Ag7As (space group Fm-3m)
functional: DFT-r2SCAN
volume: 17.5 Å³ per atom

Mg$_2$Au$_2$Zn (space group No. 71)
functional: DFT-r2SCAN
volume: 18.5 Å³ per atom

RbTlHgCl$_6$ (space group No. 149)
functional: r2SCAN+rVV10
volume: 31.5 Å³ per atom

Mg$_9$In$_2$Bi (space group No. 123)
functional: DFT-r2SCAN
volume: 22.8 Å³ per atom